Calculations on an In atom (neighbours O at 2.09, 2.10, 2.22, 2.42 and 2.47 Å; nearest metal Zn at 3.14 Å; 2.26 Å from the defect) with the most spin in its sphere at an O vacancy (charge +1; the missing O was bonded to 1 In, 1 Ga and 1 Zn; nearest metals In at 2.3 Å, Zn at 2.3 Å, Ga at 2.6 Å, Zn at 3.2 Å and Ga at 3.6 Å) in amorphous InGaZnO_x (In/Ga/Zn molar ratio 1/3/2) with HSE06 on r2SCAN geometries (remark: a learned potential made the glass; it may ionize in a larger cell; this form is never the stable one in HSE06) yield a net s spin on the atom (in its PAW sphere) of 0.091 electrons, a net p spin on the atom (in its PAW sphere) of 0.051 electrons and a net d spin on the atom (in its PAW sphere) of 0.015 electrons.
With DFT-r2SCAN, we obtain for an In atom (bonded to 4 O; to 5 O without the defect; 2.54 Å from the defect) at interstitial H (charge -1; as a hydroxyl; nearest metals Zn at 2.4 Å, Ga at 2.5 Å, In at 2.5 Å, In at 2.8 Å and Ga at 3.2 Å) in reduced-density amorphous InGaZnO4 (ρ = 5.53 g cm⁻³) (remark: such values missed their lab check, which had only other elements; a learned potential made the glass; metals trap two of the electrons, and in HSE06 such forms are almost never as stable as charge +1; includes a lasting rearrangement of the glass; the sign means little, as η is near 1) a quadrupole coupling C_Q of ¹¹⁵In of 254 MHz and a field-gradient asymmetry η of 0.94.
Calculations on Cl on Si's site in diamond cubic Si (Fd-3m) (net spin 1 μB at charge +2 and 0 μB at charge +1) with DD-r2SCAN (remark: the spin is unsure; may be a broken-symmetry spin state) yield a mass-weighted displacement ΔQ between the charge states (+2/+1) of 1.45 amu^½ Å and a largest displacement of an atom between the charge states (+2/+1) of 0.19 Å.
With DFT-r2SCAN, we obtain for lanthanum-doped wurtzite AlN (8.33% of cation sites) ((0001) film, equibiaxial strain -3%, one SQS realization, cell contents Al44La4N48) (remark: the same calculation in r2SCAN+rVV10 missed its lab check) an electromechanical coupling kt² of 2.4 %.
With DFT-r2SCAN, we obtain for wurtzite Al0.75Sc0.25N co-doped with Zn on 8.33% of cation sites and O on 8.33% of anion sites (stress-free, Al32Sc12Zn4N44O4 SQS supercell, one configuration) (remark: not checked against measurements) a lattice constant a of 3.231 Å and a lattice constant c of 5.031 Å.
Calculations on LaAlGe (#109) (r2SCAN-relaxed structure) with DFT-HSE06 (remark: its Fermi surface is small, so slight doping could change this greatly; this method found a gap on its coarse mesh, which may be false) yield a mean Fermi velocity of 5.43 ×10⁵ m/s.
With DFT-HSE06, we obtain for a Cr-for-Hf substitution in ferroelectric orthorhombic HfO2 a distance from the Cr atom to its nearest neighbour, O (charge +2) of 1.59 Å, a displacement of the Cr atom from the lattice site (charge +2) of 0.24 Å, a distance from the Cr atom to its nearest neighbour, O (charge +1) of 1.60 Å, a displacement of the Cr atom from the lattice site (charge +1) of 0.30 Å, a distance from the Cr atom to its nearest neighbour, O (charge 0) of 1.80 Å and a displacement of the Cr atom from the lattice site (charge 0) of 0.24 Å.
Calculations on a surface Ru atom (bonded to 6 Al and 4 Ru, and to N of the adsorbate; 0.1 Å above the adsorbate-free surface's top heavy atom) beside intact adsorbed NH3 on bare (110) face of RuAl (surface concentration Γ = 1.00 nm⁻²) with r2SCAN on r2SCAN+rVV10 geometries yield a Bader charge of Ru (ground state) of -1.51 e and a Bader charge of Ru (with the core hole, counting its charge) of -1.37 e.